First-principles data

At the DFT-r2SCAN level, AgNbWO6 (No. 163) shows a 2p-projected electron count per O site in the occupied bands of 4.8 and a band center ε_2p − E_VBM of occupied O states of -3.90 eV.
According to DFT-r2SCAN, Sr4CuAu3 (Pmm2) has a shortest Cu–Au bond length of 2.69 Å, an Au–Au nearest-neighbor distance of 2.93 Å, a shortest Sr–Cu bond length of 3.16 Å and a shortest Sr–Au bond length of 3.19 Å.
At the r2SCAN+U level, AgCu2MgO2(SeO4)2 (No. 1) shows an average volume of silver atoms by Bader partitioning of 20.3 Å3, an average volume of copper atoms by Bader partitioning of 10.0 Å3, an average volume of magnesium atoms by Bader partitioning of 5.1 Å3, an average volume of selenium atoms by Bader partitioning of 8.4 Å3 and an average volume of oxygen atoms by Bader partitioning of 15.2 Å3.
According to DFT-r2SCAN, La3Cu2Ga (No. 65) has a ΔE_f of -0.27 eV atom⁻¹.
At the DFT-r2SCAN level, Ag5Au5Ga2 (C2/m) shows a 4d-projected electron count per Ag site in the occupied bands of 9.9, an Ag 4d-band center vs. E_F (occupied states) of -4.69 eV, a 5d-projected electron count per Au site in the occupied bands of 9.7, an Au 5d-band center vs. E_F (occupied states) of -4.74 eV, a 4s-projected electron count per Ga site in the occupied bands of 1.4 and a Ga 4s-band center vs. E_F (occupied states) of -6.73 eV.
According to DFT-r2SCAN, PrPtSn (No. 62) has a K_0 of 106 GPa.
At the DFT-r2SCAN level, the Mössbauer hyperfine parameters of 119Sn in ScPd2Sn2 (No. 59) shows a mean isomer shift δ with respect to CaSnO3 or SnO2 of 1.86 mm/s.
At the r2SCAN+U level, MnTa2O6 (No. 60) shows a K/G of 2.18, a compressional wave velocity of 5.56 km/s, a transverse sound velocity of 2.96 km/s, a v_m of 3.31 km/s, a Debye temp. of 432 K and a κ_ph,min of 1.2 W m⁻¹ K⁻¹.
According to DFT-r2SCAN, Sc3Mn2Si3 (Cmcm) has an electric field gradient V_zz at Mn of -2.42 ×10²¹ V/m², a (V_xx − V_yy)/V_zz at the Mn site of 0.31, a magnitude of the Mn quadrupole coupling constant of 19.3 MHz and a highest NQR transition frequency for Mn of 5.68 MHz.
According to DFT-r2SCAN, NbFeNi (No. 74) has a resistivity × MFP, worst axis of 13.7 ×10⁻¹⁶ Ω m².
According to r2SCAN+rVV10, Na3ErSb2Te6 (No. 12) has an effective mass of electrons of 0.42 m_0.
According to DFT-r2SCAN, Cu2HgCl4 (P-42m) has a hole effective mass m_h* in the (001) plane of 2.2 m_0 and a c-axis hole mass m_h,c of 6.8 m_0.